transition-state theory on ωB97M-V//r2SCAN+rVV10 gives the reaction O-[C3H9Si]* + Hf(MeCp)2Me(OMe) → O-Hf(MeCp)2(OMe)* + [C3H9Si]Me (Hf(MeCp)2Me(OMe) = methoxo(methyl)bis(methylcyclopentadienyl)hafnium) at a full inhibitor layer of (dimethylamino)trimethylsilane (bound by SiMe3(NMe2) + H* → SiC3H9* + C2H7N; 2.8 per nm²), less one molecule per cell, on amorphous SiO2 with 4.1×10¹⁴ OH/cm² (surface cell area 1.45 nm², p = 10 Pa) (remark: not checked against measurements; an unconfirmed saddle; one patch of a glass that a learned potential made; the slab has a lower form; with estimated vibrations) a log10 of the rate constant from the adsorbed state in s⁻¹ at 250 °C of -13.1.